First-principles data

## CsLaS2 (R-3m), +3% biaxial strain in the (0001) plane
PBEsol results
wavenumber of the lowest-lying optical phonon at the Brillouin zone centre (negative if imaginary): 53.62 cm-1

## In2GaAlN4 (R3m, rhombohedral)
PBE+D3(BJ) results
E_f: -0.4 eV atom⁻¹

## Mo4SSe7 (Pm)
PBE+D3(BJ) results
remark: doubtful
conduction-band effective mass: 0.53 m₀

## GaScN2 (P3m1, trigonal), using the GaAlN2 cell parameters
r2SCAN results
calculated Eg (direct): 3.595 eV

## NbBiO5 (Cc, monoclinic)
PBE results
average volume per atom: 13 Å³ per atom

## In3P2Sb (C222_1, orthorhombic)
PBEsol results
average volume per atom: 28 Å³ per atom

## BST 50/50 (Pm, monoclinic), P = 1.5 GPa
PET-MAD-S 1.6 (machine-learned potential) results
average volume per atom: 12 Å³ per atom

## ScNbSi2 (Pmn2_1, orthorhombic), +1.2% equibiaxial strain in (010)
PET-MAD-S 1.6 (machine-learned potential) results
remark: without LO-TO splitting
maximum zone-center phonon frequency (no LO-TO splitting): 410 cm-1

## TaRuRhAl (P4mm, tetragonal)
PBEsol results
Debye characteristic temperature from elastic data: 385.7 K

## CdZnS2 (R3m, rhombohedral), +2.25% shear, axes [11-20] and [1-100]
Stillinger-Weber (force field) results
energy difference ΔE with respect to the unstrained lattice: 1.529 meV/atom
τ: 0.978 GPa

## YSc2Al2N5 (R-3m)
PBEsol results
ε(0): 37

## SiGe (Pmma, orthorhombic), +1% equibiaxial strain in (001)
PBE results
energy difference ΔE with respect to the unstrained lattice: 1.805 meV/atom
mean in-plane normal stress in the tension-positive convention: 1.386 GPa